Simulation summary

When BaV2O2F8 in P-1 (at 300 K) is calculated with r2SCAN+rVV10, the κL is 1.6 W m-1 K-1, the lattice thermal conductivity κ_pure of isotopically pure material is 1.6 W m-1 K-1, the phonon thermal conductivity κph in grains of size 100 nm is 1.4 W m-1 K-1, the thermal diffusivity due to phonons is 0.63 mm²/s, the CV/V is 2.51 MJ/(m³ K) and the anharmonic phonon line width in % of frequency (heat-capacity-weighted average) is 3.2.
We ran r²SCAN on K3Y(BO3)2 in Pnnm and found that its rms atomic displacement of potassium per Cartesian direction at 298 K is 0.155 Å, its rms atomic displacement of yttrium per Cartesian direction at 298 K is 0.086 Å, its rms atomic displacement of boron per Cartesian direction at 298 K is 0.090 Å and its rms atomic displacement of oxygen per Cartesian direction at 298 K is 0.122 Å.
We ran r²SCAN on YbAuBi in P6_3mc and found that its ħΩ_p is 1.7 eV, its rms Fermi velocity is 0.32 ×10⁶ m/s, its ω_log is 5.4 meV, its α²F(ω)/ω-weighted RMS phonon energy is 7.3 meV, its λ⟨(ħω)²⟩ is 15 meV² and its phonon energy at which the cumulative electron-phonon coupling λ(ω) reaches half its total is 5.0 meV.
When AlGeP in P3m1 (at 300 K) is calculated with r²SCAN, the median phonon mean free path for heat conduction is 170 nm, the median vg (heat carriers) is 3.3 km/s and the median lifetime of the phonons responsible for heat conduction is 48 ps.
When electron carriers in NaClO4·2H2O in P-1 is calculated with HSE06 + SOC, the 900 K Seebeck coefficient when doped to 1e+18 carriers per cubic centimeter is -564 μV/K, the 900 K Seebeck coefficient when doped to 1e+19 carriers per cubic centimeter is -367 μV/K and the 900 K Seebeck coefficient when doped to 1e+20 carriers per cubic centimeter is -180 μV/K.
When SrHfSi3O9 in P-6c2 is calculated with r²SCAN, the highest polar longitudinal optical phonon frequency is 1123 1/cm.
We ran HSE06 on LaCuOSe in P4/nmm and found that its high-frequency dielectric constant ε∞ is 6.46, its index of refraction is 2.54, its Δn is 0.177, its normal-incidence reflectance below the band gap is 0.190 and its αe is 11.2 Å³ per formula unit.
We ran r²SCAN on Al2WO6 in P42/mnm (at 600 K) and found that its median phonon mean free path for heat conduction is 19 nm, its median vg (heat carriers) is 3.6 km/s and its median lifetime of the phonons responsible for heat conduction is 5.2 ps.
We ran r²SCAN on BaAl2Si2 in I4/mmm and found that its ħω_ph at 50% of cumulative ρ(77 K) is 9.7 meV.
When SrAc2H4S2 in I4/mmm is calculated with r²SCAN, the square root of the c-axis mean-square displacement (MSD) of S at 298 K is 0.097 Å and the square root of the mean-square displacement (MSD) of S along an axis normal to c at 298 K is 0.084 Å.
When WMoSe2S2 in P-3m1 (at 600 K) is calculated with r2SCAN+rVV10, the phononic part of the thermal conductivity for heat flow along the crystallographic a axis is 42 W m-1 K-1, the κL along b is 42 W m-1 K-1 and the c-axis lattice thermal conductivity is 1.0 W m-1 K-1.
We ran r2SCAN+U on Ga4Cr2O9 in P-3c1 (at 300 K) and found that its third-order force as a percentage of the second-order force for classical thermal displacements is 13, its percent 4-phonon contribution to τ⁻¹ of heat-carrying phonons is 5 and its tunnelling contribution as a percentage of thermal conductivity is 4.
When Na4Ag2AsP in Amm2 (at 300 K) is calculated with r²SCAN, the wavenumber below which modes carry 50% of the heat in a polycrystal with 100 nm grains is 48 1/cm and the wavenumber below which modes carry 90% of the heat in a polycrystal with 100 nm grains is 130 1/cm.
When Hf2ZrN in Cmmm is calculated with PBEsol + SOC, the a-axis resistivity at room temperature is 30 μΩ·cm, the b-axis resistivity at room temperature is 23 μΩ·cm and the resistivity ρc at room temperature is 18 μΩ·cm.
When BaMg2Al2N4 in Cm is calculated with r²SCAN (remark: without LO-TO splitting), the ω_max(Γ) is 737 1/cm.
When B2SO6 in Ibam (at 600 K) is calculated with r²SCAN, the phononic part of the thermal conductivity for heat flow along the crystallographic a axis is 4.6 W m-1 K-1, the κL along b is 4.0 W m-1 K-1 and the c-axis lattice thermal conductivity is 5.3 W m-1 K-1.
When MgCd2Te3 in Cc is calculated with r2SCAN+rVV10 and r2SCAN, the max. longitudinal piezo coefficient e is 0.13 C/m2, the piezoelectric coefficient d33 maximized over crystal orientation is 3.5 pC/N, the largest piezoelectric shear constant d is 6.2 pC/N, the absolute value of the hydrostatic piezoelectric charge coefficient is 0.0 pC/N, the maximum longitudinal piezoelectric voltage coefficient is 43.2 mV m/N and the maximum thickness-mode electromechanical coupling coefficient k_t² is 0.3 %.
We ran r²SCAN on holmium pyrogermanate (Ho2Ge2O7) in P4_12_12 and found that its highest polar longitudinal optical phonon frequency is 901 1/cm.
When Bi2GeSe4 in R3m is calculated with r2SCAN+rVV10 and r2SCAN, the mean optical dielectric constant is 21.08.
When Ba3Pt2ZrO9 in P63/mmc is calculated with r²SCAN, the total (electronic + ionic) dielectric constant is 20.
When InGaVF6 in P312 is calculated with r2SCAN+U, the pressure coefficient dω/dp of the highest optical phonon is 4.6 cm-1/GPa, the Grueneisen coefficient of the highest-lying vibrational mode is 0.33, the smallest Gruneisen parameter of phonon modes at 50 cm-1 and above is -1.0 and the incompressibility is 37 GPa.
When ferroelectric rubidium dihydrogen phosphate in Fdd2 is calculated with r²SCAN (remark: signs depend on the cell's orientation), the d15 coefficient is 0.4 pC/N, the d24 coefficient is 0.6 pC/N, the d31 coefficient is 2.5 pC/N, the d32 coefficient is 1.1 pC/N and the d33 coefficient is -2.0 pC/N.
When Ba2Ir3O8 in C2/m is calculated with r²SCAN, the F_vib(50 K) is 62 meV atom⁻¹, the F_vib(100 K) is 60 meV atom⁻¹, the F_vib(200 K) is 48 meV atom⁻¹, the F_vib(298 K) is 29 meV atom⁻¹, the F_vib(600 K) is -66 meV atom⁻¹ and the F_vib(1000 K) is -248 meV atom⁻¹.
When Sr6YSc(BO3)6 in R-3 (at 300 K) is calculated with r²SCAN, the κL is 1.6 W m-1 K-1, the lattice thermal conductivity κ_pure of isotopically pure material is 1.6 W m-1 K-1, the phonon thermal conductivity κph in grains of size 100 nm is 1.4 W m-1 K-1, the thermal diffusivity due to phonons is 0.73 mm²/s, the CV/V is 2.25 MJ/(m³ K) and the anharmonic phonon line width in % of frequency (heat-capacity-weighted average) is 3.1.
When SrPd2Ge2 in I4/mmm is calculated with r²SCAN, the frequency of the highest phonon mode is 197 1/cm, the average phonon frequency ⟨ω⟩ is 125 1/cm, the θD (from mean phonon frequency) is 240 K, the maximum phonon gap width Δω_max is 20 1/cm, the zero-point energy is 23.3 meV atom⁻¹ and the specific heat cv at 298 K is 0.270 J/(g K).
We ran r²SCAN on BeSnN2 in I-42d (at 600 K) and found that its κL is 11 W m-1 K-1, its lattice thermal conductivity κ_pure of isotopically pure material is 11 W m-1 K-1, its phonon thermal conductivity κph in grains of size 100 nm is 7.0 W m-1 K-1, its thermal diffusivity due to phonons is 3.2 mm²/s, its CV/V is 3.34 MJ/(m³ K) and its anharmonic phonon line width in % of frequency (heat-capacity-weighted average) is 1.4.
When Zn4P6N12S in I-43m is calculated with r²SCAN, the max. longitudinal piezo coefficient e is 0.13 C/m2, the piezoelectric coefficient d33 maximized over crystal orientation is 0.6 pC/N, the largest piezoelectric shear constant d is 1.1 pC/N, the absolute value of the hydrostatic piezoelectric charge coefficient is 0.0 pC/N, the maximum longitudinal piezoelectric voltage coefficient is 8.9 mV m/N and the maximum thickness-mode electromechanical coupling coefficient k_t² is 0.1 %.
When Cu2ZnGeSe2S2 in Pmn21 is calculated with r²SCAN, the max. thickness-shear k² is 0.1 %, the thin-film piezo coefficient e31f (max.) is 0.11 C/m2 and the maximum piezoelectric energy-harvesting figure of merit (FOM) is 0.13 GPa.
We ran r²SCAN on stannite copper cobalt tin selenide and found that its rms atomic displacement of copper per Cartesian direction at 0 K is 0.053 Å, its rms atomic displacement of cobalt per Cartesian direction at 0 K is 0.047 Å, its rms atomic displacement of tin per Cartesian direction at 0 K is 0.039 Å and its rms atomic displacement of selenium per Cartesian direction at 0 K is 0.043 Å.
When EuSbO4 in P2_1/c (at 300 K) is calculated with r²SCAN, the third-order force as a percentage of the second-order force for classical thermal displacements is 14, the percent 4-phonon contribution to τ⁻¹ of heat-carrying phonons is 6 and the tunnelling contribution as a percentage of thermal conductivity is 6.
We ran r2SCAN + SOC on post-perovskite CaPtO3 and found that its intrinsic carrier concentration at 900 K is 3.3e+16 cm^-3.
We ran r2SCAN+rVV10 on Pt2Te3 in R-3m and found that its Pt phonon band center is 123 1/cm and its Te phonon band center is 128 1/cm.